First-principles data

Crystal; Case; Functional; Result
Sb in place of one Si atom 3.3 Å below the Ni/Si-terminated NiSi(010) surface; axes b < a < c; rev-vdW-DF2; "height of the antimony atom over the uppermost atoms of the pristine surface -3.21 angstrom; deviation of the antimony atom from the regular lattice position 0.12 angstrom; Sb–Ni nearest-neighbour distance 2.43 angstrom; Sb–Si nearest-neighbour distance 2.84 angstrom; QTAIM charge of Sb 0.41 e; Δr_max (host atoms) 0.27 angstrom"
Sb-substituted hexagonal MoSi2(10-11) (one Mo site, 4.6 Å below the Si-terminated surface); -; rev-vdW-DF2; "height of the antimony atom over the uppermost atoms of the pristine surface -4.35 angstrom; deviation of the antimony atom from the regular lattice position 0.24 angstrom; Sb–Si nearest-neighbour distance 2.63 angstrom; Sb–Mo nearest-neighbour distance 3.01 angstrom; QTAIM charge of Sb 0.17 e; Δr_max (host atoms) 0.44 angstrom"